Calculated properties

Compound; Symmetry; System; lab value; Method; Remark; Result
rhombohedral Li₂TiWF₁₂; R3̄m; under biaxial strain of +1.5% in the (0001) plane; -; PBE+D3(BJ); doubtful; orientationally averaged effective hole mass (harmonic average) 6.438 mₑ
monoclinic KInP₂S₇; C2; under biaxial strain of -3% in the (010) plane; -; PBEsol; doubtful; orientationally averaged effective hole mass (harmonic average) 0.994 mₑ
orthorhombic lithium indium diselenide; -; under biaxial strain of -2% in the (010) plane; -; r²SCAN+rVV10; -; "orientationally averaged effective hole mass (harmonic average) 0.525 mₑ; strain-induced change in total energy 3.701 meV atom⁻¹; mean biaxial stress (tension positive) -1.090 GPa"
rhombohedral SnZnO₂; R3̄m; -; -; rev-vdW-DF2; -; orientationally averaged effective hole mass (harmonic average) 1.633 mₑ
tetragonal LaInV₂O₈; I4̄m2; -; -; PBE; doubtful; orientationally averaged effective hole mass (harmonic average) 3.791 mₑ
Al4P2AsSb; Amm2; -; -; PBEsol; -; orientationally averaged effective hole mass (harmonic average) 0.249 mₑ
orthorhombic Ga₅P₂As₃; Imm2; -; -; r2SCAN; -; orientationally averaged effective hole mass (harmonic average) 0.181 mₑ
HfZr3O8; P-42m; -; -; RPBE; doubtful; orientationally averaged effective hole mass (harmonic average) 1.683 mₑ
ZrSi2N4; Pm; -; -; GFN1-xTB (tight binding); -; orientationally averaged effective hole mass (harmonic average) 1.857 mₑ
monoclinic In₂GaAl₂Sb₅; Cm; under biaxial strain of -1.5% in the (001) plane; -; r2SCAN; -; "orientationally averaged effective hole mass (harmonic average) 0.123 mₑ; strain-induced change in total energy 4.107 meV atom⁻¹; mean biaxial stress (tension positive) -1.400 GPa"
TiSi2O6; C2; -; -; PBEsol; -; orientationally averaged effective hole mass (harmonic average) 2.721 mₑ
rhombohedral AsAlO₃; R3m; at 6 GPa; -; PBE; -; orientationally averaged effective hole mass (harmonic average) 1.388 mₑ
trigonal GeSi₅C₆; P3m1; -; -; PBEsol; -; orientationally averaged effective hole mass (harmonic average) 0.600 mₑ
Bi3AsO7; P-1; +0.5% biaxial strain in the (001) plane; -; PBE; -; "orientationally averaged effective hole mass (harmonic average) 1.782 mₑ; strain-induced change in total energy 0.169 meV atom⁻¹; mean biaxial stress (tension positive) 0.664 GPa"
monoclinic Zr₃Ge₃N₈; C2; -; -; r2SCAN; -; orientationally averaged effective hole mass (harmonic average) 1.049 mₑ
Cd3Al2SnO8; Cm; -; -; r²SCAN+D3(BJ); doubtful; orientationally averaged effective hole mass (harmonic average) 4.218 mₑ
tetragonal Ru₂Ge₃; -; under biaxial strain of -0.75% in the (001) plane; -; LDA; -; "orientationally averaged effective hole mass (harmonic average) 0.260 mₑ; strain-induced change in total energy 2.011 meV atom⁻¹; mean biaxial stress (tension positive) -2.696 GPa"
AlB2N3; Cm; +1.2% biaxial strain in the (001) plane; -; MS2; -; orientationally averaged effective hole mass (harmonic average) 1.079 mₑ
wurtzite ZnO; P63mc; -; hole mass = 0.59 m_e (wurtzite); GLLB-SC; -; orientationally averaged effective hole mass (harmonic average) 0.578 mₑ
tetragonal In₄PAs₃; I4̄2m; -; -; r2SCAN; -; orientationally averaged effective hole mass (harmonic average) 0.060 mₑ
Y2HfGeO7; Cm; at 5 GPa; -; r2SCAN; doubtful; orientationally averaged effective hole mass (harmonic average) 8.710 mₑ
tetragonal potassium tetrachloroplatinate (K₂PtCl₄); P4/mmm; -; -; r2SCAN; doubtful; orientationally averaged effective hole mass (harmonic average) 5.170 mₑ
AlInGa2S6; R3; +3% uniaxial strain along [11-20], other dimensions held; -; LDA; -; "orientationally averaged effective hole mass (harmonic average) 0.597 mₑ; strain-induced change in total energy 7.795 meV atom⁻¹; stress along the uniaxial loading direction (positive for tension) 4.549 GPa"
arsenic (As); -; nanosheet, uniaxially strained in-plane by +3%, normal to a shortest lattice vector, remaining dimensions unchanged; -; PBEsol; -; "orientationally averaged effective hole mass (harmonic average) 0.062 mₑ; strain-induced change in total energy 2.455 meV atom⁻¹; 2D uniaxial stress σ (positive in tension) 0.633 N/m"